Compound  Symmetry  System  Theory  Nearest-neighbour distance dNN of Cu (neighbour: As), charge -1 [Å]  Copper displacement from the lattice site in the -1 charge state [Å]  Nearest-neighbour distance dNN of Cu (neighbour: As), charge -2 [Å]  Copper displacement from the lattice site in the -2 charge state [Å]
InAl3As4  P-43m  Cu on Al's site, an ordered alloy  DFT-r2SCAN  2.41  0.01  2.39  0.01